{"compound": "Co-Ni-Pt compound Co3Ni4Pt2", "space_group": "C2/m", "method": "DFT-r2SCAN", "average net Bader charge per Co atom [e]": 0.36, "average net Bader charge per Ni atom [e]": 0.12, "average net Bader charge per Pt atom [e]": -0.78}
{"compound": "Pd-Pt-Ga compound Pd6PtGa2", "space_group": "Fmmm", "method": "DFT-r2SCAN", "average net Bader charge per Pd atom [e]": -0.18, "average net Bader charge per Pt atom [e]": -0.45, "average net Bader charge per Ga atom [e]": 0.77}
{"compound": "Mo3Ru2N (molybdenum ruthenium nitride)", "space_group": "P4_132", "method": "DFT-r2SCAN", "average net Bader charge per Mo atom [e]": 0.85, "average net Bader charge per Ru atom [e]": -0.51, "average net Bader charge per N atom [e]": -1.53}
{"compound": "ErRh3Si2 (erbium rhodium silicide)", "space_group": "Imma", "method": "DFT-r2SCAN", "average net Bader charge per Er atom [e]": 1.73, "average net Bader charge per Rh atom [e]": -0.98, "average net Bader charge per Si atom [e]": 0.60}
{"compound": "Li3Mg2RuO6 (lithium magnesium ruthenium oxide)", "space_group": "C2/m", "method": "DFT-r2SCAN", "average net Bader charge per Li atom [e]": 0.90, "average net Bader charge per Mg atom [e]": 1.75, "average net Bader charge per Ru atom [e]": 2.06, "average net Bader charge per O atom [e]": -1.38}
{"compound": "Rb6Br5", "space_group": "C2/m", "method": "r2SCAN+rVV10", "average net Bader charge per Rb atom [e]": 0.79, "average net Bader charge per Br atom [e]": -0.86}
{"compound": "C3H9Cl3GaOP", "space_group": "Cc", "method": "r2SCAN+rVV10", "average net Bader charge per Ga atom [e]": 1.76, "average net Bader charge per H atom [e]": 0.09, "average net Bader charge per C atom [e]": -0.80, "average net Bader charge per P atom [e]": 3.21, "average net Bader charge per O atom [e]": -1.50, "average net Bader charge per Cl atom [e]": -0.62}
{"compound": "La4Cu2ZnMoO12", "space_group": "C2/m", "method": "r2SCAN+U", "average net Bader charge per La atom [e]": 2.20, "average net Bader charge per Cu atom [e]": 1.11, "average net Bader charge per Zn atom [e]": 1.27, "average net Bader charge per Mo atom [e]": 2.79, "average net Bader charge per O atom [e]": -1.26}
{"compound": "Hf-Fe-Co compound Hf2Fe2Co5", "space_group": "Fmmm", "method": "DFT-r2SCAN", "average net Bader charge per Hf atom [e]": 1.57, "average net Bader charge per Fe atom [e]": -0.22, "average net Bader charge per Co atom [e]": -0.54}
{"compound": "Hf-Fe-Ir-Zn compound HfFeIr4Zn2", "space_group": "P4/mmm", "method": "DFT-r2SCAN", "average net Bader charge per Hf atom [e]": 1.84, "average net Bader charge per Fe atom [e]": 0.87, "average net Bader charge per Ir atom [e]": -0.94, "average net Bader charge per Zn atom [e]": 0.53}
{"compound": "Sr-Ag-Zn compound Sr2Ag3Zn5", "space_group": "Ibam", "method": "DFT-r2SCAN", "average net Bader charge per Sr atom [e]": 1.40, "average net Bader charge per Ag atom [e]": -0.67, "average net Bader charge per Zn atom [e]": -0.16}
{"compound": "Ba-Sr-Mg-In compound BaSr2Mg2In2", "space_group": "R-3m", "method": "DFT-r2SCAN", "average net Bader charge per Ba atom [e]": 1.20, "average net Bader charge per Sr atom [e]": 1.21, "average net Bader charge per Mg atom [e]": 0.98, "average net Bader charge per In atom [e]": -2.79}